Computed values

monoclinic ZnP₂S₆ (C2/c), substitutional In on the Zn site
functional: DD-RSH-CAM
transition level (+/-) above E_v: 2.20 eV
transition level (+/-) below E_c: 1.40 eV
transition level (-/3-) above E_v: 2.45 eV
transition level (-/3-) below E_c: 1.14 eV

wurtzite AlN (P63mc), Pd on Al's site
functional: HSE06 hybrid DFT
free-to-bound emission linewidth at room temperature (electron capture in charge state 0): 0.54 eV

CoPSe (Pbca), P vacancy
functional: r2SCAN with HSE06 band edges
double acceptor level (-/2-) above E_v: 0.81 eV
double acceptor level (-/2-) below E_c: 0.65 eV

Cu2Al2Se3S (C2), interstitial H, in the growth that favours it most
functional: r2SCAN with HSE06 band edges
defect formation energy at mid-gap: 1.74 eV

hcp Co (P63/mmc), (10-10) surface, ending in Co over Co
functional: r2SCAN meta-GGA
directionally averaged tensile surface stress: 1.9 N/m

Cs2LiScCl6 (R-3m), Mg on Sc's site, site 3a at 0 0 0, in the growth that favours it most
functional: r2SCAN+rVV10 with HSE06 band edges
remark: further charges may be stable
charge-state +1 formation energy (E_F at the VB maximum): 1.28 eV
charge-state 0 formation energy (E_F at the VB maximum): 0.89 eV
charge-state -1 formation energy (E_F at the VB maximum): 2.51 eV

tetragonal GaLaSrO₄ (I4mm), La-on-Sr antisite defect, in the growth that favours it most
functional: r2SCAN with HSE06 band edges
remark: further charges may be stable
defect formation energy at mid-gap: -0.76 eV

Sr₄Ir₀.₇₅Rh₀.₂₅O₆ (R3̄c), random alloy
functional: r2SCAN meta-GGA
mean atomic volume: 14.8 A^3/atom